{"compound": "wurtzite AlN with In on 16.7% of the cation sites", "system": "(0001) film at -3% biaxial strain, one quasi-random Al40In8N48 cell, lowest unconstrained path found for polarization reversal in 48 formula units", "method": "HSE06 on r2SCAN+rVV10 geometries", "remark": "not checked against measurements", "switching barrier [meV per formula unit]": 103.3}